Simulation summary

Compound; Case; Functional; Remark; Result
clean AlSb(110); reaction P2(g) → P2* (adsorption of a growth species), 1.61 nm² cell; rev-vdW-DF2//r2SCAN+rVV10; "not checked against measurements; includes a rearrangement of the surface"; energy change on adsorption ΔE -1.27 eV
β-Si3N4(10-10) slab capped with 4.5 NH2/nm² and 4.5 NH/nm²; "etch step (*N)SiF3 + HF(g) + H2O(g) → *NH + H2O(g) + SiF4(g) (HF breaking the last Si-N back bond, with H2O as the proton's relay; once the site has reacted with 2 HF; the site also has a dative bond to *NH2), 1.32 nm² cell"; r2SCAN+rVV10; not checked against measurements; "simultaneous adsorption energy of both reactant molecules (below zero when bound) -1.57 eV; net energy change from isolated reactants to isolated products -0.40 eV; E(adsorbed products) − E(separated reactants) -2.00 eV; energy change on desorption of both gaseous product molecules 1.60 eV"